Simulation summary

We ran RPBE ΔSCF on r2SCAN+rVV10 geometries on a surface W atom (bonded to 10 W, and to 2 C and Mo of the adsorbate; 0.1 Å above the adsorbate-free surface's top heavy atom) beside reacted Mo(CO)6 (split into C5MoO5 (on W) and CO (on W)) on bare W(110) slab (coverage 0.88 × 10¹⁴ cm⁻²) (remark: its lab check passed, but had no case like this; other products may be lower) and found that its core-level W 4f7/2 binding energy (from the Fermi level, calibrated to one measured line) is 31.20 eV and its core-level W 4f7/2 binding-energy shift (relative to the substrate's own line) is -0.19 eV.
When pyrrole adsorbed on amorphous SiO2 film surface with an areal OH density of 4.1/nm² (supercell area of 1.45 nm²) is calculated with ωB97M-V//r2SCAN+rVV10 (remark: not checked against measurements; one patch of a glass that a learned potential made; the reference surface relaxed to a lower form; the slab has a lower form), the molecular adsorption energy (negative if bound) is -0.90 eV.
When a large monolayer-high island on the (111) surface of cubic copper (Cu) [Fm-3m] (unreconstructed, Wulff construction at 0 K from the close-packed A (square microfacet) and B (triangular microfacet) steps and the open step along [11-2]) is calculated with r2SCAN+rVV10 on rescaled PBEsol geometries (remark: this method missed its lab check), the ratio of the island's greatest width to its least is 1.14, the share of the island's perimeter (taken by the A step) is 43 %, the share of the island's perimeter (taken by the B step) is 51 % and the share of the island's perimeter (taken by the open step along [11-2]) is 6 %.
We ran B3LYP-D4/C-PCM with no outer waters on aqueous [Ru(C2HO4)(H2O)5]²⁺ (octahedral, doublet, ligand bound by 1 carboxyl O, protonated at carboxyl O; ligand, in any protonation state: oxalate) and found that its bond length from Ru to the ligand's carboxyl O is 2.031 Å, its shortest bond length from Ru to water is 2.035 Å and its longest bond length from Ru to water is 2.087 Å.